DFT results

| crystal | system | method | remark | result |
|---|---|---|---|---|
| clean TiC(100) surface | ordered monolayer of the phosphonic acid C4H11O3P (R-PO(OH)2 → RPO3H* + ½ H2, R = butyl), 3.57 molecules per nm², 1 per cell | optB88-vdW on rev-vdW-DF2 geometries | not checked against measurements | reaction energy per molecule (from the uncoated surface and the gas, negative if favourable) -2.38 eV |
| Ge(100) 2×1 with each dimer SH-capped on one atom and H-capped on the other, the SH-capped atoms all on the same side of the row | etch step (*Ge)2(*GeH)Ge(SH) + H2O(g) + H2O(g) → (*Ge)(*GeH)Ge(OH)(SH) + *GeH + H2O(g) (H2O breaking the Ge-Ge back bond, with a second H2O as the proton's relay), at a site where one Ge atom starts bonded to S at 2.26, Ge at 2.45, Ge at 2.46, Ge at 2.50 Å, 1.28 nm² cell | r2SCAN+rVV10 | - | length of the new Ge-O bond in the product 1.80 Å; length of the new Ge-H bond in the product 1.53 Å |
| amorphous In-Ga-Zn oxide (In:Ga:Zn = 1:2:1) | O atom (bonded to 1 In, 1 Ga and 2 Zn; 3.32 Å from the defect) at interstitial H (charge +1; as a hydroxyl; nearest metals Ga at 2.5 Å, Ga at 2.5 Å, Zn at 2.9 Å, In at 3.0 Å and In at 3.9 Å) | LAK on r2SCAN geometries | such values missed their lab check; a learned potential made the glass | quadrupole coupling C_Q of ¹⁷O 1.46 MHz |
| SiO2/4H-SiC (polar faces) | Si atom (bonded to 4 C at 1.73 to 1.95 Å; 2.8 Å from the defect's centre; 3.7 Å into the 4H-SiC from the interface at the Si face (0001) of 4H-SiC) at a Si vacancy (charge +2; 5.8 Å into the 4H-SiC from the interface at the Si face (0001) of 4H-SiC) in a stack | r2SCAN ΔSCF on HSE06 geometries | atoms' shifts narrowly missed their lab check; one small model of the interface; atoms move off their sites; the frozen core made Si's shifts 12% too large in test molecules | core-level Si 2p binding-energy shift (relative to the same atom without the defect) 1.14 eV |